Calculations on Rb2CuP (#63) with r2SCAN yield a formation energy from the elements of -0.39 eV atom⁻¹.
Calculations on Zr4Mn3Rh (#123) with r2SCAN yield a density of electronic states g(E) within roughly 0.4 eV on either side of the Fermi level of 1.079 states/eV per atom, a degree of spin polarisation around EF of -35.79 % and a max. atomic spin moment ms of 3.459 Bohr magnetons.
Calculations on CaMnO2 (#123) (superlattice with 1/1 periodicity) with r2SCAN (remark: not the ground state) yield a cell volume per atom of 12.4 A^3/atom.
With PBEsol, we obtain for RuBC (#11) (superlattice with 2/2 periodicity) a formation energy from the elements of 0.32 eV atom⁻¹.
With PBEsol, we obtain for Pb2CdSe3 (#71) a Debye temperature (elastic) of 198.4 K.
Calculations on ordered YSn0.5Ge0.5 (#38) (superlattice with 1/1 periodicity) with HSE06 yield a cell volume per atom of 25.0 A^3/atom.
With PET-OMAD-S (machine-learned potential), we obtain for AgBi (#51) a formation energy from the elements of 0.04 eV atom⁻¹.
Calculations on SrNiSn (#12) with OFR2 yield a density of electronic states g(E) within roughly 0.4 eV on either side of the Fermi level of 0.547 states/eV per atom.
Calculations on Nb2Ta2AlGa (#187) (superlattice with 1/1 periodicity) with HSE06 yield a density of electronic states g(E) within roughly 0.4 eV on either side of the Fermi level of 0.522 states/eV per atom.
With r2SCAN, we obtain for VMnCr (#65) (superlattice with 1/1 periodicity) an average nearest-neighbor distance around Mn (CN = 8) of 2.459 Å.
With PBEsol, we obtain for AgAlGaS3Br (#6) (superlattice with 2/2 periodicity) a calculated band gap of 1.43 eV.
Calculations on CoPt3 (#221) with rVV10 yield a density of electronic states g(E) within roughly 0.4 eV on either side of the Fermi level of 1.328 states/eV per atom, a degree of spin polarisation around EF of -40.28 %, a max. atomic spin moment ms of 2.021 Bohr magnetons, a MAE per atom (> 0 for easy axis) of 0.000 meV atom⁻¹, a Ku of 0.000 MJ/m³ and an atomic orbital magnetic moment (most magnetic element) of 0.074 Bohr magnetons. Experiment gives it an ordered moment of 1.64 μB (L1_2 ordered, for Co, bulk, chemically ordered, polarized neutron scattering). Experiment gives Co0.25Pt0.75 (alloy, disordered fcc, Fm-3m) a magnetic anisotropy constant of 0.25 MJ/m³ (perpendicular anisotropy energy, (111)-textured 200 Å-class film grown at 200 °C on Pt underlayer).
With PBEsol, we obtain for CeSnO4 (#123) (superlattice with 1/1 periodicity) a formation energy from the elements of -2.38 eV atom⁻¹.
Calculations on a sheet of ordered In0.5Ga0.5Se with SCAN (remark: doubtful) yield an E_vac − E_CBM of 4.11 eV.
Calculations on CsKCAs2 (Cm) (3 + 3 superlattice) with PET-OMAD-S (machine-learned potential) yield a cell volume per atom of 35.1 A^3/atom.
With HSE06, we obtain for CdHgSeS (#160) (superlattice with 1/1 periodicity) a density of electronic states g(E) within roughly 0.4 eV on either side of the Fermi level of 0.288 states/eV per atom and a maximum zone-centre vibrational frequency of the computational cell of 208.4 1/cm.